First-principles data

monoclinic In5Se5Cl (space group P2_1/m) was studied in HSE06 hybrid DFT, where its computed energy gap equals 1.40 eV.

Within r²SCAN+rVV10, monoclinic Cs4Re6S13 (space group C2/c) is found to have an enthalpy of formation of -0.93 eV per atom.

Within r2SCAN meta-GGA, ZrNb2W (space group Fm-3m) is found to have a volume of 18.2 Å³ per atom.

the monoclinic In3Te2Se2 (31-1) surface (space group C2/m) was studied in r²SCAN+rVV10, where its specific surface energy equals 0.36 J m-2.

B2 CoGa (space group Pm-3m) was studied in r²SCAN, with independent particles, where its optical constant k of the film at 365 nm equals 1.51 and its refractive index n of the film at 365 nm equals 2.32.

Tc2N (space group P63/mmc) was studied in G0W0 from r²SCAN, where its τ_e at 2 eV (G₀W₀) equals 5.8 fs, its inelastic mean free path of electrons at 2 eV from one-shot GW equals 1.7 nm, its inelastic mean free path of electrons at 5 eV from one-shot GW equals 1.3 nm, its G0W0 quasiparticle lifetime of holes 2 eV below the Fermi level equals 11.4 fs and its inelastic scattering length of holes at 2 eV in the G0W0 approximation equals 4.03 nm.

The (131) surface of LaGeBi (space group Cmcm) was studied in r²SCAN+rVV10, where its specific surface energy equals 0.89 J m-2.

rhombohedral InSb3Se6 (space group R3m) was studied in perturbation theory (r²SCAN), where its optical dielectric constant (AMSET input) equals 18.2.

SrHg2Se2S (space group Cmc21) was studied in DD-r²SCANH with spin-orbit coupling, where its computed energy gap equals 1.84 eV.

the tetragonal Nb5Ga3 (301) surface (space group I4/mcm) was studied in DFT (PBEsol), where its specific surface energy equals 2.46 J m-2.

Within r²SCAN+rVV10, orthorhombic Ni5ZnAl2 (space group Pbam) is found to have a bulk modulus of 194 GPa.

Within r2SCAN meta-GGA, Zn2Sn2Sb3As (space group C2) is found to have a magnetic moment of 0.00 μB per atom.

Within HSE06 hybrid DFT, monoclinic MgZr4O9 (space group C2/m) is found to have a computed smallest valence-to-conduction band separation at the same k-point of 5.37 eV and a computed SOC-corrected band gap of 5.31 eV.

B19 WIr (space group Pmma) was studied in Eliashberg theory (on r²SCAN's linear response, with PBEsol's spin-orbit correction), where its twice the first moment of the Eliashberg function α²F(ω) equals 155.8 meV² and its logarithmic moment ω_log of the Eliashberg spectral function at the r2SCAN level, after any spin-orbit correction equals 17.0 meV.

Ga2Si2O7 (space group C2/m) was studied in HSE06 hybrid DFT, where its magnetic moment equals 0.00 μB per atom.

rhombohedral LaCr3(BO3)4 (space group R32) was studied in r²SCAN+U (remark: without LO-TO splitting), where its ω_max(Γ) equals 1343 cm⁻¹.